compound & symmetry & functional & result \\
\hline
Na$_{3}$Sc$_{3}$TiS$_{8}$ & #166 & r2SCAN shifted to the HSE06 gap & computed absorption onset relative to the band gap 0.06 eV; optical absorption edge at 10 μm⁻¹ (direct transitions only) 2.65 eV; direct contribution to the absorption coefficient at 589 nm 2.8 per μm; limiting efficiency of a 0.5-micrometre-thick solar cell based on the direct absorption spectrum 21.2 % \\
Tl$_{2}$RuOF$_{5}$ & #107 & r2SCAN shifted to the HSE06 gap & static index of refraction (electronic only) 1.89; high-frequency dielectric constant ε$_{∞}$ 3.57; refractive index at 589 nm 1.96; optical birefringence (λ → ∞) 0.102; double refraction for 589 nm light 0.117; optical absorption edge at 1 μm⁻¹ (direct transitions only) 2.75 eV \\
C17H20O & Cc & r2SCAN+rVV10 & shear modulus of elasticity 5.4 GPa; modulus of elasticity in tension 13.9 GPa; lateral contraction ratio ν 0.29; calculated density 1.26 g/cm3; hydrostatic bulk modulus 10.7 GPa; universal anisotropy 1.3 \\
filled skutterudite GdFe$_{4}$P$_{12}$ & - & r2SCAN & unscreened Drude ħω_p 1.45 eV; first (lowest) plasmon energy 21.37 eV; solar-weighted absorptance of an optically thick sample 57 %; daylight transmittance of a 10 nm film 24 %; average interband ε₂ between 800 and 2500 nm 5.0 \\
Fr$_{2}$KGdI$_{6}$ & #225 & r2SCAN+rVV10 shifted to the HSE06 gap & optical absorption edge at 10 μm⁻¹ (direct transitions only) 5.15 eV; direct contribution to the absorption coefficient at 589 nm 0.00 per μm; limiting efficiency of a 0.5-micrometre-thick solar cell based on the direct absorption spectrum 0.0 % \\
FeZrTaO$_{6}$ & #102 & HSE06 & computed E$_{g}$^dir 3.66 eV; computed E$_{g}$^SOC 3.59 eV \\
NpIr$_{3}$B$_{2}$ & #191 & r2SCAN & worst-axis resistivity scaling figure of merit ρ$_{0}$ × λ 27.1 ×10⁻¹⁶ Ω m²; current spin polarisation P -6 % \\
MgPt$_{3}$Ga$_{3}$ & #148 & r2SCAN & real part of the dielectric function at 633 nm 2.1; imaginary dielectric function ε$_{2}$(633 nm) 27 \\
Yb$_{2}$FeC$_{4}$ & #72 & r2SCAN & maximum spin moment within an atomic sphere 2.19 Bohr magnetons \\
SrZn$_{2}$Ge$_{2}$ & #12 & r2SCAN & DOS at the Fermi level 0.093 per eV per atom \\
Zr$_{10}$In$_{3}$Sb$_{3}$ & #189 & r2SCAN & shear modulus of elasticity 55.0 GPa; modulus of elasticity in tension 141 GPa; lateral contraction ratio ν 0.29; calculated density 7.42 g/cm3; hydrostatic bulk modulus 109 GPa; universal anisotropy 0.33 \\
SrCdCo2F8 & Cmmm & r2SCAN+U & electric field gradient V$_{zz}$ at Sr 2.71 ×10²¹ V/m²; Sr quadrupolar asymmetry parameter η$_{Q}$ 0.42; magnitude of the Sr quadrupole coupling constant 20.0 MHz; frequency of the uppermost Sr NQR line 3.28 MHz; electric field gradient V$_{zz}$ at Cd -1.84 ×10²¹ V/m²; Cd quadrupolar asymmetry parameter η$_{Q}$ 0.13 \\